| Crystal | Case | Functional | Remark | Result |
|---|---|---|---|---|
| amorphous HfO₂ surface at a coverage of 6.7 F atoms per nm² | surface Hf atom (bonded to 5 O and F, and to F of the adsorbate; 3.4 Å below the adsorbate-free surface's top heavy atom) beside intact adsorbed CHF3, surface concentration Γ = 0.84 nm⁻² | PBEsol ΔSCF on r2SCAN+rVV10 geometries | its lab check passed, but had no case like this; one small patch, and a learned potential made the glass; the surface is metastable, as it has a lower form; its calibration, in a metal, may not carry over; less sure for a transition metal in a compound | EB(Hf 4f7/2) (adsorbate-free surface E_vac = 0, calibrated to one experimental line) 22.27 eV |
| bare TiN(100) surface | Hf atom (bonded to 10 C and 2 Cl) of intact adsorbed HfCp2Cl2, surface concentration Γ = 0.86 nm⁻² | RPBE ΔSCF on r2SCAN+rVV10 geometries | its lab check passed, but had no case like this; its calibration, in a metal, may not carry over; a charge-transfer final state, so the main line may lie higher; less sure for a transition metal in a compound | Hf 4f7/2 BE (vs. EF, one-point calibration to experiment) 15.68 eV |
| adsorbate-free Ta (110) facet | Hf atom (in C6H18HfN3; bonded to 3 N, and to Ta of the surface) of the adsorbed product of the step Hf(NMe2)4 → Hf(NMe2)3* + NMe2*, surface concentration Γ = 0.81 nm⁻² | RPBE ΔSCF on r2SCAN+rVV10 geometries | its lab check passed, but had no case like this; its calibration, in a metal, may not carry over; the product may have lower forms; less sure for a transition metal in a compound | Hf 4f7/2 BE (vs. EF, one-point calibration to experiment) 14.81 eV |
| fluorinated α-Al2O3(1-102), with 8.2 terminal F and 8.2 bridging F per nm² | Hf atom (in Cl3Hf; bonded to 3 Cl, and to 2 F of the surface) of reacted HfCl4 (split into Cl3Hf (on F) and Cl (on Al)), coverage 0.82 per nm² | HSE06 ΔSCF on r2SCAN+rVV10 geometries | its lab check passed, but had no case like this; the surface is metastable, as it has a lower form; its calibration, in a metal, may not carry over; other products may be lower; less sure for a transition metal in a compound | EB(Hf 4f7/2) (adsorbate-free surface E_vac = 0, calibrated to one experimental line) 26.33 eV |
| 1 ML H(fcc)/Ru(0001) | Hf atom (in a molecule with no bond to the surface; bonded to 4 I) of intact adsorbed HfI4, surface concentration Γ = 0.99 nm⁻² | r2SCAN ΔSCF on r2SCAN+rVV10 geometries | its lab check passed, but had no case like this; its calibration, in a metal, may not carry over; a charge-transfer final state, so the main line may lie higher; less sure for a transition metal in a compound | Hf 4f7/2 BE (vs. EF, one-point calibration to experiment) 16.58 eV |
| AlN(101̄0) with one OH on each surface Al atom and one H on each surface N atom | Hf atom (in C8H25HfN4; bonded to 4 N, and to 2 O of the surface) of reacted Hf(NMe2)4 (split into C6H18HfN3 (on O) and C2H7N (with H from the slab, with no bond to the surface)), surface concentration Γ = 1.08 nm⁻² | PBEsol ΔSCF on r2SCAN+rVV10 geometries | its lab check passed, but had no case like this; the surface is metastable, as it has a lower form; its calibration, in a metal, may not carry over; other products may be lower; less sure for a transition metal in a compound | EB(Hf 4f7/2) (adsorbate-free surface E_vac = 0, calibrated to one experimental line) 19.25 eV |